Calculated properties

* amorphous HfO2 with 6.7×10¹⁴ OH/cm², reaction HfCl4 → HfCl3* + Cl* at a full inhibitor layer of methanesulfonic acid (bound by MeSO3H + OH* → CH3SO3* + H2O; 4.2 per nm²), less one molecule per cell,, 1.19 nm² supercell, gas pressure 10 Pa: transition-state theory on optB88-vdW//r²SCAN+rVV10 (remark: not checked against measurements; one patch of a glass that a learned potential made; other bonds change too; the product can fall back, so it assumes a further step that takes 1 s; the reference layer relaxed to a lower form; with estimated vibrations) log₁₀ of the net reaction rate per surface site (s⁻¹) at 150 °C, side reactions ignored -8.4, log₁₀ of the net reaction rate per surface site (s⁻¹) at 250 °C, side reactions ignored -8.8, log₁₀ of the net reaction rate per surface site (s⁻¹) at 350 °C, side reactions ignored -9.5
* gas-phase protolysis WH2Cp2 + CH3OH → WH(CH3O)Cp2 + H2: ωB97M-V//ωB97X-D3(BJ) (remark: this method missed its lab check on transition metals' reaction enthalpies) reaction enthalpy ΔH_r (298 K) 14.9 kJ/mol, reaction Gibbs energy Δ_rG at 100 °C and 1 bar 33.4 kJ/mol, reaction Gibbs energy Δ_rG at 200 °C and 1 bar 38.1 kJ/mol, reaction Gibbs energy Δ_rG at 300 °C and 1 bar 42.5 kJ/mol, reaction Gibbs energy Δ_rG at 400 °C and 1 bar 46.7 kJ/mol
* the reaction CH3C(CH)OH* → CH3C(CH)O* + H* on Al-terminated RuAl(100): harmonic transition-state theory on r²SCAN+rVV10//rev-vdW-DF2 (remark: the same calculation in rev-vdW-DF2 missed its lab check on barriers) log10 of the forward rate coefficient in s⁻¹ at 200 °C 9.4, log10 of the forward rate coefficient in s⁻¹ at 300 °C 10.0, log10 of the forward rate coefficient in s⁻¹ at 400 °C 10.4, log10 k_b (s⁻¹ per site, unit coverages) at 300 °C 2.8
* gas-phase dissociation CoCl2(SMe2) → CoCl(SMe2) + Cl: r²SCAN-D4//ωB97X-D3(BJ) (remark: not checked against measurements) bond cleavage energy at 0 K 3.63 eV
* Be-alloyed rock-salt MgO containing 1 Be in place of Mg per 16 formula units, (111) film, -2% epitaxial strain, Cm phase: r²SCAN+rVV10 (remark: not checked against measurements) normalized projection of the VBM onto O atoms 0.98, CBM O fraction 0.50, CBM Mg fraction 0.42, CBM Be fraction 0.08
* reduced-density amorphous InGaZnO4 (ρ = 4.75 g cm⁻³), O atom (bonded to 1 In and 2 Ga at 1.83 to 2.04 Å), non-defective cell, melt-quench realization 6: LAK on r²SCAN geometries (remark: such values missed their lab check; a learned potential made the glass) oxygen-17 quadrupolar coupling C_Q 5.15 MHz
* 5-monolayer WS2 film with AbA BaB AbA BaB AbA stacking order, site letters run upward through the stack, cations lowercase and anions uppercase: r²SCAN+rVV10 (remark: not checked against measurements) valence-band maximum (VBM) at Γ vs. vacuum above the slab -5.334 eV, layer 1 contribution to the VBM (layers counted from the bottom) 6 %, layer 2 contribution to the VBM (layers counted from the bottom) 26 %, layer 3 contribution to the VBM (layers counted from the bottom) 37 %, layer 4 contribution to the VBM (layers counted from the bottom) 26 %, layer 5 contribution to the VBM (layers counted from the bottom) 6 %
* aqueous germanium–germanium bond oxidation in the GeH2(GeH3)–GeH3 cluster model of Ge with HO2⁻ as the oxidant, +3 explicit H2O, 1 M etchant, 1-step oxidation: B3LYP-D4/C-PCM (remark: this method missed its lab check; ωB97M-V's barriers for Ge and SiGe are far above those from measured etch rates) Gibbs free energy at 25 °C of the upper point relative to the lower point (points taken from the ωB97M-V barrier) 113.1 kJ/mol
* gaseous MoCpCl(CO), name: carbonylchloro(cyclopentadienyl)molybdenum: ωB97M-V//ωB97X-D3(BJ) (remark: not checked against measurements) first vertical ionization energy 7.33 eV, EA_v 1.23 eV, adiabatic electron affinity (AEA) 1.47 eV, vertical detachment energy (VDE) of the anion 1.84 eV
* aqueous cleavage of the Si-O bond of Si(OH)3-OB(OH)3⁻ (a cluster model of borosilicate glass) by water, 3 additional explicit water molecules, pure water, associative pathway, not the lowest one found: PBE0-D3(BJ)/SMD//B3LYP-D4 (remark: this method missed its lab check) overall free-energy barrier ΔG‡ (25 °C, largest climb from the reactants or any earlier minimum) 111.9 kJ/mol
* reaction Si(CH3)3(N(C(CH3)(NCH3))(CH3))* → Si(CH3)2(N(C(CH3)(NCH3))(CH3))* + CH3* on Cu(111): RPBE//rev-vdW-DF2 (remark: the reactant is unbound in this method, so this means little) forward activation barrier from the adsorbed reactant 2.29 eV
* asymmetric 48.9° grain boundary (1 -4 0)/(-10 -2 7) (Σ51) in fcc Rh: DFT (PBEsol) (remark: not checked against measurements) γ_GB 1.81 J m-2
* reaction Ti(CH3CH(CH3)OH)(CH3CH(CH3)O)2N* → Ti(CH3CH(CH3)O)2N* + CH3CH(CH3)OH* on N/Ti-terminated TiN(100): r²SCAN+rVV10//rev-vdW-DF2 (remark: the same calculation in rev-vdW-DF2 missed its lab check) forward activation barrier from the adsorbed reactant 0.47 eV
* wurtzite aluminum nitride [P6_3mc, No. 186], O–vacancy defect pair (O_N–V_Al), charge -1, spin 1/2, about C1 symmetry, nucleus: N with 3 Al at 1.86 to 1.88 Å, with the most spin: DD-PBE0 on HSE06 geometries isotropic hyperfine parameter A_iso of ¹⁴N 28.8 MHz, b(¹⁴N) in A∥ = a + 2b 36.5 MHz, quadrupolar coupling constant C_Q for nitrogen-14 5.36 MHz, Voronoi spin population of the atom 0.805 electrons
* gas-phase reaction BiMe2(iPr) → BiMe2 + iPr: PBE0-D3(BJ) Bi-C bond distance to the departing ligand in the reactant complex 2.274 angstrom, overall Wiberg-Mayer bond order between the leaving ligand and the rest of the complex 0.90, relaxed force constant of the breaking bond 167 N/m, Bader charge of the leaving ligand in the reactant -0.28 e, electronic dissociation energy to frozen fragments 229 kJ/mol
* gas-phase reaction Sr(OiPr)2 → SrH(OiPr) + Me2CO: transition-state theory on r²SCAN-D4//ωB97M-V (remark: not checked against measurements; the saddle lies below the separated products) log10 of the high-pressure-limit rate constant in s⁻¹ at 200 °C -3.9, log10 of the high-pressure-limit rate constant in s⁻¹ at 300 °C 0.2, log10 of the high-pressure-limit rate constant in s⁻¹ at 400 °C 3.1
* the gas-phase dissociative electron attachment e⁻ + Hf(NMe2)2(OH)2 → Hf(NMe2)(OH)2 + NMe2⁻: ωB97M-V//ωB97X-D3(BJ) (remark: not checked against measurements) 0 K thermochemical limit for the reaction 3.52 eV
* bare (0001)-oriented ruthenium surface, C atom (bonded to 3 H and S) of intact adsorbed MeSO3H, surface coverage 0.99 nm⁻²: PBEsol ΔSCF on r²SCAN+rVV10 geometries (remark: not checked against measurements; at best metastable, as a reacted form is lower; the hole is probably overscreened in this small cell; a charge-transfer final state, so the main line may lie higher) core-level C 1s binding-energy shift (relative to C bonded to 3 H and S in gaseous MeSO3H, after adding the adsorbate-free surface's work function) -0.15 eV
* CH2CHC/HfSi(210) (Si termination, lattice parameters b < c < a): r²SCAN+rVV10//rev-vdW-DF2 (remark: the same calculation in rev-vdW-DF2 missed its lab check) formation energy referenced to gas-phase CH4 and H2 3.23 eV
* B2 nickel monoaluminide: TASK (remark: not checked against measurements) specific Sharvin conductance, (001) plane 0.972 ×10¹⁵ S/m², specific Sharvin conductance, (110) plane 1.02 ×10¹⁵ S/m², specific Sharvin conductance, (111) plane 1.07 ×10¹⁵ S/m², direction-averaged specific Sharvin conductance 1.02 ×10¹⁵ S/m²
* amorphous In-Ga-O with In:Ga = 1:5, Ga atom (with a share of the trapped electrons; neighbours O at 1.88, 1.97 and 2.02 Å; H at 1.71 Å; nearest metal In at 2.59 Å; 1.71 Å from the defect) at an O vacancy holding one H (charge -1; as H on metal; the missing O was bonded to 3 Ga; nearest metals Ga at 1.8 Å, Ga at 1.9 Å, Ga at 2.2 Å, Ga at 3.3 Å and Ga at 3.9 Å): HSE06 ΔSCF on r²SCAN geometries (remark: not checked against measurements; a learned potential made the glass; metals trap two of the electrons, and in HSE06 such forms are almost never as stable as charge +1; without the cell's charged background, about 0.2 eV higher per unit of positive charge) Ga 2p core-level shift (CLS) from the mean Ga binding energy in the pristine film -0.51 eV
* reaction Mo((CH3)3CN)2(N(CH3)2)2* → Mo((CH3)3CN)2(N(CH3)2)* + N(CH3)2* on Mo(321): harmonic transition-state theory on RPBE//rev-vdW-DF2 log10 of the forward rate coefficient in s⁻¹ at 200 °C 6.0, log10 of the forward rate coefficient in s⁻¹ at 300 °C 6.9, log10 of the forward rate coefficient in s⁻¹ at 400 °C 7.6, log10 k_b (s⁻¹ per site, unit coverages) at 300 °C -17.4, log10 of the reaction probability per gas-surface collision at 300 °C -9.3
* wurtzite AlN with Mg on 16.7% of the cation sites and Hf on 16.7% of the cation sites, stress-free, one quasi-random Al32Mg8Hf8N48 cell: r2SCAN meta-GGA κ_⊥ (static, perpendicular to c, fixed strain) 8.92, c-axis static dielectric constant, strain-clamped 11.89
* O vacancy near the amorphous HfO2/amorphous In3GaZn2O8 interface, within non-crystalline In3GaZn2O8, 0.5 Å from interface no. 1: HSE06 hybrid DFT (remark: one site in one model; the glass itself may hold the carrier; a lower structure may be missing; this method missed its lab check) ε(+2/0) − E_VBM, a-In3GaZn2O8 1.77 eV